Calculated properties

According to r²SCAN, MnIr2B (space group P-6m2) has a compression modulus of 244 GPa.